{"formula": "Na4H8InBO8Cl2", "sg": "P-4m2", "xc": "HSE06", "Na2H4BO4Cl–Na2H4InO4Cl mixing energy (P4/nmm endmembers as reference) [meV atom⁻¹]": 0.793}